With rev-vdW-DF2//r²SCAN+rVV10, we obtain for the reaction InMe3 → InMe2* + Me* (dissociative adsorption) on clean (110) surface of W (1.13 nm² cell) (remark: not checked against measurements) an energy of reaction from isolated reactants to product, at the best site identified of -2.84 eV.
Calculations on the elementary step AlCl3* + * → AlCl2* + Cl* on Mo(110) with optB88-vdW//rev-vdW-DF2 (remark: this method puts whole depositions too far uphill) yield a ΔrE for separately adsorbed species of -0.44 eV.
Calculations on HCHO* → HCO* + H* on Ir(111) precovered with 7.8 Cl/nm² (1.03 nm² cell) with optB88-vdW//rev-vdW-DF2 (remark: not checked against measurements; the layer rearranges into a higher form than its reference, and a lower one may exist; an adsorbed state may be short-lived; the search may have missed a lower arrangement of the layer) yield a ΔrE for separately adsorbed species of -0.27 eV.
Calculations on the ligand transfer O* + CCl4 → O-CCl3* + Cl*, which hands Cl to a top Sc atom (originally bonded to 5 O) on bare bixbyite Sc2O3(111) surface (1.67 nm² cell) with r²SCAN+rVV10 (remark: not checked against measurements; the ligand ends on another atom) yield an energy of the product relative to the separated reactants of -3.39 eV.
With optB88-vdW//rev-vdW-DF2, we obtain for Si3H8* → SiH3SiH2* + SiH3* on silicon-terminated tetragonal MoSi2(112) with 1.8 preadsorbed C6H6/nm² (1.65 nm² cell) (remark: not checked against measurements; an adsorbed state may be short-lived) a ΔrE for separately adsorbed species of -0.83 eV.
With optB88-vdW//rev-vdW-DF2, we obtain for the dissociation of adsorbed CH3CH2CH2C into adsorbed CH3CH2CHC and H on the Al/Ru-terminated RuAl(110) surface (remark: not checked against measurements) a ΔrE for separately adsorbed species of 0.07 eV.
Calculations on the etch step HBr(g) → Br (on 1 Cu) + H (on 1 O), with the surface's Cu-Cu formed, and Cu-Cu parted (HBr splitting its H-Br bond, starting over Cu and O) on Cu2O(111) (clean surface) (1.24 nm² cell) with RPBE//r²SCAN+rVV10 (remark: not checked against measurements; the surface is metastable, as it has a lower form) yield an energy change on forming the product from the separated reactants of -1.35 eV.
Calculations on the etch step (*O)2SiF2 + HF(g) + NH3(g) → (*O)SiF3 + *OH + NH3(g) (HF breaking the Si-O back bond, with NH3 as the proton's relay) on amorphous SiO2 with 4.1 OH per nm² (at a site where one Si atom starts bonded to F at 1.58, F at 1.58, O at 1.59, O at 1.61 Å, 1.45 nm² cell) with rev-vdW-DF2//r²SCAN+rVV10 (remark: not checked against measurements; one patch of a glass that a learned potential made; one site of one small amorphous model; the reference surface relaxed to a lower form; the surface is metastable, as it has a lower form) yield an overall reaction energy, separated reactants to separated products of -0.27 eV and an E_rxn at the best site found, isolated reactants to isolated products of -0.53 eV.
With optB88-vdW//rev-vdW-DF2, we obtain for the elementary step CCHCH2O* + * → CCHCHO* + H* on Pt(111) (remark: not checked against measurements) a ΔrE for separately adsorbed species of -0.53 eV.
Calculations on the etch step PF3(g) → F (on 3 Y) + PF2 (on 1 O and 1 Y) (PF3 breaking its P-F bond) on bare (111) surface of cubic bixbyite Y2O3 (1.94 nm² cell) with rev-vdW-DF2//r²SCAN+rVV10 (remark: not checked against measurements) yield an energy change on forming the product from the separated reactants of -2.79 eV.
With RPBE//rev-vdW-DF2, we obtain for the dissociation of adsorbed CH3CCH2 into adsorbed CH3CCH and H on the Si/Ti-terminated Ti5Si3(0001) surface (remark: not checked against measurements; the program warned about an electronic state) a ΔrE for separately adsorbed species of -1.85 eV.
Calculations on the reaction Al(CH3)2(Cp)* → Al(CH3)(Cp)* + CH3* on Al-terminated D023-ZrAl3(110) with RPBE//rev-vdW-DF2 (remark: this method puts whole depositions too far uphill) yield a ΔrE for separately adsorbed species of -0.28 eV.
With r²SCAN on r²SCAN+rVV10 geometries, we obtain for the reaction Si-O + CH3OH → Si-OCH3 + H-O of one molecule with one Si-O bond in P-doped silica glass (PSG, atomic P/Si = 1/8, Si32P4O74 supercell) (at one 1.62 Å bond picked as typical, with the attacked Si bonded to 4 O, and the leaving O to 2 Si at an angle of 131° to the bond) (remark: the same calculation in r2SCAN+rVV10 missed its lab check on reaction energies; the glass is a bond-switching model) an energy of reaction from the separated gas molecule and glass, negative when energetically favored of 0.94 eV.
With optB88-vdW//rev-vdW-DF2, we obtain for the reaction CH3CH2CH3* → CH3CH2CH2* + H* on Al/Cu-terminated η2-CuAl(001) (axes b < c < a) (remark: not checked against measurements) a ΔrE for separately adsorbed species of -0.14 eV.
With RPBE//rev-vdW-DF2, we obtain for the surface reaction CH3C(O)2CHC(CH)O* + O* ⟶ CH3C(O)2CHC(C)O* + OH* on the Rh(100) slab (remark: not checked against measurements) a ΔrE for separately adsorbed species of -0.29 eV.
With HSE06-D3(BJ)//r²SCAN+rVV10, we obtain for the etch step (*Ge)(*GeF)GeF2 + Cl(g) → (*Ge)GeClF2 + *GeF• (Cl• breaking the Ge-Ge chain bond; once the site has reacted with 1 F2) on Ge(110), with one F on each top Ge atom (1.36 nm² cell) (remark: not checked against measurements; without the halogen atom's spin-orbit coupling) an energy of the product relative to the separated reactants of -1.80 eV.